## Ti segregated to the coincidence interface between Mo(110) and TiN(001), substitution at the most compressed Mo site, coverage one solute per 0.84 nm², 12 and 10 surface cells matched, relative rotation 26.2°, TiN strained -1.9% and -4.1%
r2SCAN results
remark: not checked against measurements; an idealized interface, with no sites tried inside the TiN
segregation energy from a substitutional site in bulk Mo (negative if bound): 0.39 eV

## bcc Mo Σ13 (510)[001] symmetric tilt grain boundary containing Al, substituted for the most compressed Mo atom, one solute atom per 0.76 nm² of grain boundary
r2SCAN results
remark: this method missed its lab check
segregation energy from a substitutional site in bulk Mo (negative if bound): -0.21 eV

## Cl at the Mo/TaN coincidence phase boundary, (110) plane of Mo against the Ta-terminated (0001) plane of WC-type TaN, 1.05 nm² of interface per solute atom, surface cell ratio 15:14, relative rotation 0.4°, residual TaN strain 1.4% / -0.7%
RPBE results
remark: not checked against measurements; an idealized interface, with no sites tried inside the TaN
segregation energy from a substitutional site in bulk Mo (negative if bound) (most stable site): -0.43 eV